formula & space group & functional & remark & electronic density of states near the Fermi level (within about 0.4 eV) [states/eV per atom] \\
\hline
Ba2LaCu3O7 & Pmmm & DFT (PBE) & doubtful & 0.327 \\
Mo3 Re1 S8 & P-6m2, #187 & GFN1-xTB (tight binding) & doubtful: it relaxed to a cell whose proportions differ from the given one's by over 8% & 0.203 \\
CuCdO$_2$ & P4/nmm, no. 129 & SCAN & - & 0.401 \\
Hf$_5$P$_5$O$_2$ & C2/m, no. 12 & DFT (PBEsol) & - & 0.235 \\